Simulation summary

Compound, Symmetry, Functional, Result
orthorhombic Sr₂CaTe₃, Immm, r2SCAN+rVV10, electron effective mass along the a axis 0.36 m₀; electron effective mass along c 0.36 m₀; electron effective mass along [010] 0.37 m₀
KHgIBr2, P21/m, r2SCAN+rVV10, m_e* at 16° from a 0.33 m₀; electron effective mass along [010] 0.58 m₀; effective electron mass at 16° to the ab-plane normal 0.75 m₀
orthorhombic K₃NbO₂S₂, Fmm2, r2SCAN+rVV10, electron effective mass along [010] 1.1 m₀; electron effective mass along the a axis 1.3 m₀; electron effective mass along c 4.8 m₀
BeIn2Br4, P21/m, r2SCAN+rVV10, electron effective mass along [010] 0.40 m₀; electron m* at 20° relative to [101̄] 0.45 m₀; effective mass of electrons in the [101] direction 0.63 m₀
monoclinic K₂HgSe₂, C2/m, r2SCAN+rVV10, electron m* at 8° relative to [101] 0.20 m₀; m_e* at 20° from a 0.70 m₀; electron effective mass along [010] 0.77 m₀
orthorhombic RbLi₂Sb, Pmmn, r2SCAN+rVV10, electron effective mass along [010] 0.22 m₀; electron effective mass along c 0.29 m₀; electron effective mass along the a axis 0.43 m₀
triclinic CuNiF₅, P1̄, r2SCAN+U, effective mass of electrons in the [011̄] direction 0.86 m₀; electron m* at 12° relative to [11̄1̄] 14 m₀
C3H4N4O, P21/c, r2SCAN+rVV10, electron effective mass along [010] 1.1 m₀; effective electron mass at 4° to the ab-plane normal 1.2 m₀; m_e* at 4° from a 3.2 m₀